## Ru (space group P63/mmc), in biaxial tension in (10-10), equal strains in the plane, free along its normal
r2SCAN results
remark: past the first instability in r2SCAN
volumetric strain under a biaxial strain of 15%: 19.5 %
volumetric strain under a biaxial strain of 16%: 19.8 %

## amorphous multicomponent oxide with In, Ga and Zn cations in a mole ratio of 1:1:2, O atom (neighbours Zn at 1.95 Å (which has 4 O), Zn at 1.99 Å (5 O), Zn at 2.06 Å (5 O), In at 2.16 Å (6 O)), defect-free, melt-quenched sample 6
LAK ΔSCF on r2SCAN geometries results
remark: not checked against measurements; a learned potential made the glass
ΔE_B(O 1s) with respect to the pristine-film O average: -0.44 eV

## the gas-phase dissociative electron attachment e⁻ + SiBr2I2 → SiBr2I + I⁻
r2SCAN-D4//ωB97X-D3(BJ) results
remark: not checked against measurements
thermodynamic threshold (T = 0 K): -0.24 eV

## InGaZnO4 (amorphous, quench rate = 270 K/ps), O atom (bonded to 2 Ga and 1 Zn at 1.83 to 2.07 Å), defect-free, melt-quenched sample 8
HSE06 on r2SCAN geometries results
remark: such values missed their lab check; a learned potential made the glass
¹⁷O quadrupolar coupling constant C_Q: 3.53 MHz

## amorphous multicomponent oxide with In, Ga and Zn cations in a mole ratio of 5:1:6, Zn atom (bonded to 4 O; 2.36 Å from the defect) at interstitial H (charge -1; as a hydroxyl; nearest metals Zn at 2.4 Å, Zn at 2.5 Å, In at 2.6 Å, In at 2.6 Å and In at 3.1 Å)
r2SCAN results
remark: not checked against measurements; a learned potential made the glass; it may ionize in a larger cell; metals trap two of the electrons, and in HSE06 such forms are almost never as stable as charge +1; includes a lasting rearrangement of the glass; without the cell's charged background, about 0.2 eV higher per unit of positive charge; with the core hole its sign may differ
Zn 1s binding energy shift in the initial-state approximation, relative to the Zn mean in the pristine film: 0.17 eV
initial-state zinc 1s core-electron binding energy minus that of the same atom without the defect: -0.11 eV

## gaseous RuCpEt(CO), name: carbonyl(cyclopentadienyl)(ethyl)ruthenium
binary-encounter-Bethe (BEB) theory on Hartree-Fock orbitals with an ωB97M-V threshold results
remark: not checked against measurements; Hartree-Fock's electronic state may differ from DFT's
electron-impact total ionization cross section (TICS) at 50 eV: 22.4 Å²
electron-impact total ionization cross section (TICS) at 70 eV: 23.9 Å²
electron-impact total ionization cross section (TICS) at 100 eV: 23.6 Å²
electron-impact total ionization cross section (TICS) at 200 eV: 19.1 Å²
electron-impact total ionization cross section (TICS) at 500 eV: 11.4 Å²
electron-impact total ionization cross section (TICS) at 1000 eV: 6.94 Å²

## dissociation step *CCCHCHCC → *CCHCHCC + *C on the (321) facet of Mo
RPBE//rev-vdW-DF2 results
activation energy from the adsorbed reactant: 1.24 eV

## bare W(110) surface, MoCl5 adsorbed on a full inhibitor layer of butanoic acid (bound by nPrCOOH → C4H7O* + O* + ½ H2; 4.0 per nm²), 1.48 nm² surface unit cell, gas-phase pressure of 10 Pa
transition-state theory on r2SCAN+rVV10 results
remark: not checked against measurements; with estimated vibrations
log10 of the equilibrium fractional coverage by the intact molecule at 400 °C, ignoring reactions: -1.3

## a-WO3 surface (4.1 OH nm⁻²) representing the native oxide of tungsten, reaction O-H* + MoOCl4 → O-MoOCl3* + HCl, 1.46 nm² supercell
r2SCAN+rVV10 results
remark: one patch of a glass that a learned potential made; the saddle may be that of another motion
d_TS(H–Cl) of the bond formed in the reaction: 1.31 angstrom
d_TS(Mo–O) of the bond formed in the reaction: 1.95 angstrom
d_TS(O–H) of the bond cleaved in the reaction: 1.69 angstrom
d_TS(Mo–Cl) of the bond cleaved in the reaction: 3.99 angstrom
TS imaginary frequency (lower bound): 18 1/cm
zero-point vibrational energy (ZPVE) correction to the transition-state energy vs separated reactants: -0.07 eV

## tBuNH2 adsorbed on fluorinated monoclinic HfO2(-111), with 18.3 F per nm², coverage 0.76 per nm², intact
r2SCAN+rVV10 in VASP results
remark: not checked against measurements; the surface is metastable, as it has a lower form; a bond of the surface opens
E_ads (negative for stable adsorption): -1.60 eV

## dissociative electron attachment to gas-phase ZrCl3Br yielding Cl⁻ and ZrCl2Br
B2GP-PLYP-D3(BJ)//ωB97X-D3(BJ) results
remark: not checked against measurements
thermodynamic threshold (T = 0 K): 1.43 eV

## bare Ir(111), surface Ir atom (bonded to 9 Ir, and to O of the adsorbate; 0.1 Å above the adsorbate-free surface's top heavy atom; one of 3 alike) beside intact adsorbed O3, coverage 0.98 per nm²
r2SCAN+rVV10 results
remark: at best metastable, as a reacted form is lower
min. Ir-Ir bond distance: 2.67 angstrom
largest bonded Ir–Ir distance: 2.80 angstrom
Ir–O bond length to the adsorbate: 1.98 angstrom